| crystal | symmetry | case | method | remark | result |
|---|---|---|---|---|---|
| the reaction Al(N(CH3)2)I2* → Al(N(CH3)2)I* + I* on Al-terminated θ-CuAl2(001) | - | - | rev-vdW-DF2 | - | breaking Al-I bond distance at the TS 3.38 angstrom; magnitude of the imaginary vibrational wavenumber at the saddle point, slab kept rigid 42 cm⁻¹; net QTAIM charge on the adsorbate in the transition state -1.32 e; ΔE_ZPE‡ for the forward reaction -0.01 eV |
| non-crystalline SiO2 with 4.1 surface OH groups per square nanometer | - | reaction [C4H9O3P]H* + Mo(NtBu)2(NMe2)2 → [C4H9O3P]Mo(NtBu)2(NMe2)* + HNMe2 (Mo(NtBu)2(NMe2)2 = bis(tert-butylimido)bis(dimethylamido)molybdenum) at a full inhibitor layer of butylphosphonic acid (bound by BuPO3H2 + OH* → PC4H10O3* + H2O; 3.4 per nm²), less one molecule per cell,, slab cell with a surface area of 1.45 nm² | HSE06-D3(BJ)//r2SCAN+rVV10 | not checked against measurements; a lower path may exist; one patch of a glass that a learned potential made; the slab has a lower form; the top may be a constrained point on the way into the layer | transition-state energy relative to the separated reactants -0.67 eV |
| the Al adatom on Al/Li-terminated L12 Al3Li(111) | - | top atoms shifted to the lowest form found in the cut's own cell | PBEsol | not checked against measurements; its lowest form is Al on Li's site plus Li adatom; this form of the face wouldn't be stable in equilibrium | effective formation energy with chemical potentials set by the stoichiometric bulk crystal at 300 °C 0.37 eV |
| sapphire (Al2O3) | - | nearest-neighbor N(O)–V(Al) pair, charge -1, spin 1/2, about C1 symmetry, nucleus: Al with 5 O at 1.82 to 2.02 Å and 1 N at 2.00 Å, 2.0 Å from the atom with the most spin | HSE06 | - | aluminum-27 nuclear quadrupole coupling eQV_zz/h 3.33 MHz; quadrupole asymmetry parameter 0.53; Voronoi atomic spin population ρ 0.000 electrons; N_s↑ − N_s↓ in the atom's PAW sphere -0.002 electrons; p-orbital spin population in the atom's PAW sphere -0.003 electrons; d-orbital spin population in the atom's PAW sphere 0.001 electrons |
| hydroxylated monoclinic HfO2(001), with 7.6 bridging OH per nm² | - | surface Hf atom (bonded to 6 O, and to N of the adsorbate; 0.9 Å below the adsorbate-free surface's top heavy atom) beside the adsorbed product of the step O-H* + Hf(NMe2)4 → O-Hf(NMe2)3* + HNMe2, coverage 0.95 per nm² | r2SCAN on r2SCAN+rVV10 geometries | the product may have lower forms | Hf Bader charge (ground state) 2.64 e; net Bader charge of the core-ionized hafnium atom, core-hole charge included 2.75 e |
| a-Si3N4 surface bearing 4.3 NH2 groups and 4.3 NH groups per nm² | - | reaction [C4H7O2]* + MoCl5 → Cl* + [C4H7O2]MoCl4 at a full inhibitor layer of butanoic acid (bound by nPrCOOH + NH2* → C4H7O2* + NH3; 4.3 per nm²), less one molecule per cell,, slab cell with a surface area of 1.16 nm² | r2SCAN+rVV10 | an unconfirmed saddle; one patch of a glass that a learned potential made; the slab has a lower form | net Bader charge of the reacting Si atom at the TS 3.14 e; net Bader charge of the reacting O atom at the TS -1.31 e; net Bader charge of the reacting Mo atom at the TS 2.17 e; net Bader charge of the reacting Cl atom at the TS -0.59 e |
| the reaction cyclo[CCHCH(O)CH2CH2CH]* → cyclo[CCCH2CH2CH(O)CH]* + H* on W(110) | - | - | rev-vdW-DF2 | this method missed its lab check | activation energy (E_a) relative to the adsorbed reactant state 0.32 eV |
| 2H-WSe2 | P63/mmc | vacancy of Se next to interstitial H, 2H polytype, at the measured lattice, charge +1, atom: W with 1 H at 2.05 Å and 5 Se at 2.51 to 2.53 Å, 2.0 Å from the defect | PBEsol ΔSCF on r2SCAN geometries | such values missed their lab check, which had only other elements; less sure, as charge may have moved towards the hole | ΔE_B(W 4f) relative to the perfect crystal 0.53 eV |